Calculated properties

HSE gives a regular C-C bond plus S near the SiO2-on-4H-SiC interface, polar faces, model 4 (interface 1 (SiO2 on the silicon face, (0001), of 4H-SiC), 1.1 Å into the 4H-SiC) (remark: one site in one model; one charge is only metastable; the defect moves or rebonds away from this site; this method missed its lab check) a 0/-1 trap level above the valence band edge of 4H-SiC of 4.29 eV and a 0/-2 trap level above the valence band edge of 4H-SiC of 3.92 eV.